Calculated properties

Crystal & Symmetry & Case & Theory & Calculated minimum direct energy gap [eV] & E$_{strained}$ − E$_{unstrained}$ [meV per atom] & Shearing stress (τ) [GPa] \\
\hline
Ba4PBiO & I4mm & +1.5% shear strain between [100] and [001] & HSE06 & 1.119 & 0.414 & 0.252 \\